{"formula": "lanthanum copper nitride (La3CuN)", "sg": "P4/mbm", "xc": "r2SCAN+rVV10", "small-sphere absorption in water over the 400–700 nm range [μm²/μm³]": 27, "small-sphere absorption in water over the 700–1350 nm range [μm²/μm³]": 6.8}
{"formula": "magnesium iron iridium boride (Mg2FeIr5B2)", "sg": "P4/mbm", "xc": "r2SCAN meta-GGA", "Fermi-level density of states [per eV per atom]": 0.27}
{"formula": "InF", "sg": "Aem2", "xc": "r2SCAN+rVV10", "energy separation between the two highest valence bands [eV]": 0.14}
{"formula": "Y-Ir-Ag compound Y2IrAg", "sg": "P4/mmm", "xc": "r2SCAN meta-GGA", "small-sphere absorption in water over the 400–700 nm range [μm²/μm³]": 26, "small-sphere absorption in water over the 700–1350 nm range [μm²/μm³]": 7.9}
{"formula": "Ni5Cu2Zn2", "sg": "C2/m", "xc": "r2SCAN meta-GGA", "average atomic basin volume of nickel from Bader analysis [Å^3]": 11.3, "average atomic basin volume of copper from Bader analysis [Å^3]": 11.1, "average atomic basin volume of zinc from Bader analysis [Å^3]": 10.8}
{"formula": "Pd5CdSe", "sg": "P4/mmm", "xc": "r2SCAN meta-GGA", "Pd–Se nearest-neighbor distance [Å]": 2.53, "Pd–Cd nearest-neighbor distance [Å]": 2.84, "shortest Pd–Pd bond length [Å]": 2.84}
{"formula": "Zr-Ta-Ru compound ZrTa3Ru4", "sg": "Pmmm", "xc": "r2SCAN meta-GGA", "real part of the dielectric function at 633 nm": 10, "Im(ε) at 633 nm": 17}
{"formula": "HgPoI", "sg": "C2/m", "xc": "r2SCAN+rVV10 shifted to the HSE06 gap", "calculated absorption edge offset above Eg [eV]": 0.28, "direct optical absorption onset E_onset at 10 μm⁻¹ [eV]": 1.74, "coefficient of direct absorption for 589 nm light [per μm]": 15, "maximum theoretical PV efficiency for a 0.5-micrometer-thick absorber (direct absorption only) [%]": 19.7}